Computed values

- RuPtIr₂Co₂ [Pm], (2+2) SL: SevenNet-l3i5 (machine-learned potential) cell volume per atom 14 Å³/atom